## CrBaTeO6 (C2)
r2SCAN and HSE06 results
remark: signs depend on the cell's orientation
piezoelectric coefficient e14: 0.16 C m⁻²
piezoelectric coefficient e16: 0.57 C m⁻²
piezoelectric coefficient e21: -0.05 C m⁻²
piezoelectric coefficient e22: 0.43 C m⁻²
piezoelectric coefficient e23: 0.17 C m⁻²
piezoelectric coefficient e25: 0.05 C m⁻²

## lanthanum hydride oxide (LaHO) (P4/nmm), at a temperature of 300 K
r2SCAN results
median mean free path (MFP) of heat-conducting phonons: 130 nm
median group velocity of heat-carrying phonons: 2.9 km s⁻¹
median lifetime of the phonons responsible for heat conduction: 35 ps

## Na-Au-Bi compound Na2AuBi (Cmcm)
HSE06 + spin-orbit coupling results
intrinsic electron or hole concentration at room temperature: 7.9e+15 per cm³
intrinsic electron or hole concentration at 600 K: 1.1e+18 per cm³
intrinsic electron or hole concentration at 900 K: 7.7e+18 per cm³

## stannite SnBeCu2S4
HSE06 + spin-orbit coupling results
relaxation-time-normalized electrical conductivity of the undoped crystal parallel to the a axis at 600 K: 7.4e-05 ×10¹⁸ per Ω m s
relaxation-time-normalized electrical conductivity of the undoped crystal parallel to the a axis at 900 K: 0.0066 ×10¹⁸ per Ω m s
ratio of c-axis electrical conductivity to relaxation time at 600 K without doping: 4.2e-05 ×10¹⁸ per Ω m s
ratio of c-axis electrical conductivity to relaxation time at 900 K without doping: 0.0032 ×10¹⁸ per Ω m s

## manganese indium molybdenum fluoride MnInMoF6 (P-31c)
r2SCAN+U results
square root of the per-axis mean-square displacement (MSD) of Mn at 298 K: 0.153 Å
square root of the per-axis mean-square displacement (MSD) of In at 298 K: 0.181 Å
square root of the per-axis mean-square displacement (MSD) of Mo at 298 K: 0.140 Å
square root of the per-axis mean-square displacement (MSD) of F at 298 K: 0.182 Å

## calcium vanadium nitride Ca2VN3 (C2/c), at a temperature of 600 K
r2SCAN results
phonon thermal conductivity in the a direction inside one 100 nm grain: 2.0 W/mK
intragrain lattice thermal conductivity along b for a grain size of 100 nm: 1.7 W/mK
lattice contribution to the thermal conductivity along c within one grain of size 100 nm: 1.9 W/mK

## copper scandium oxide Cu5Sc5O13 (P1)
PBEsol+U results
remark: signs depend on the cell's orientation
piezoelectric coefficient e31: 0.24 C m⁻²
piezoelectric coefficient e32: 1.14 C m⁻²
piezoelectric coefficient e33: 1.04 C m⁻²
piezoelectric coefficient e34: -0.78 C m⁻²
piezoelectric coefficient e35: 0.49 C m⁻²
piezoelectric coefficient e36: 0.06 C m⁻²

## rubidium gold oxide RbAuO (I4/mmm)
r2SCAN results
mean Rb on-site force constant: 39 N/m
mean Au on-site force constant: 203 N/m
mean O on-site force constant: 180 N/m

## lanthanum magnesium copper phosphide LaMgCuP2 (P3m1)
r2SCAN results
remark: signs depend on the cell's orientation
second harmonic generation (SHG) coefficient d31: -21.9 pm/V
second harmonic generation (SHG) coefficient d33: -11.6 pm/V
second harmonic generation (SHG) coefficient d22: -2.87 pm/V

## Hg2NpO4 (P-1), at 300 K
r2SCAN+rVV10 results
a-axis lattice thermal conductivity: 4.4 W/mK
lattice thermal conductivity κ_l in the b direction: 1.8 W/mK
c-axis lattice thermal conductivity: 2.9 W/mK

## barium gallium telluride BaGa2Te4 (Cccm)
r2SCAN + spin-orbit coupling results
remark: The undoped crystal's own electrons and holes change the coefficient by 10 μV/K or more up to 10¹⁸ per cm³ at 600 K and up to 10¹⁹ at 900 K, and the second set's often at heavier doping and lower temperature too. Those values, of which some even have their sign reversed, hang on the gap, and on giving electrons and holes the same relaxation time. r2SCAN usually makes a gap too narrow. HSE06 gives these bands a gap of 0.95 eV
intrinsic electron or hole concentration at room temperature: 7.9e+13 per cm³
intrinsic electron or hole concentration at 600 K: 9e+16 per cm³
intrinsic electron or hole concentration at 900 K: 1.2e+18 per cm³

## Sr-Cu-Zn compound Sr2Cu2Zn (Immm)
r2SCAN results
V/N: 24.7 Å³/atom

## langasite NbFe3Ba3Si2O14
r2SCAN+U and HSE06 results
high-frequency dielectric constant ε_∞: 3.61
ionic contribution to the dielectric constant: 10.9
refractive index n: 1.90
Δn: 0.091
reflectivity below the band gap: 0.096
optical polarizability: 37.1 Å³ per formula unit

## WLaBO6 (P2_1), valence-band holes
HSE06 + spin-orbit coupling results
thermopower S with 1e+18 carriers/cm³ at 600 K: 818 μV/K
thermopower S with 1e+19 carriers/cm³ at 600 K: 620 μV/K
thermopower S with 1e+20 carriers/cm³ at 600 K: 422 μV/K
thermopower S with 1e+21 carriers/cm³ at 600 K: 229 μV/K

## strontium cobalt ruthenium oxide Sr6CoRu2O12 (C2/m), at a temperature of 300 K
r2SCAN+U results
a-axis lattice thermal conductivity: 2.9 W/mK
lattice thermal conductivity κ_l in the b direction: 3.4 W/mK
c-axis lattice thermal conductivity: 3.1 W/mK

## scandium tin boride Sc3SnB (Pm-3m)
PBEsol + spin-orbit coupling results
critical temperature for superconductivity with Coulomb parameter μ* = 0.10: 0.00 K
critical temperature for superconductivity with Coulomb parameter μ* = 0.16: 0.00 K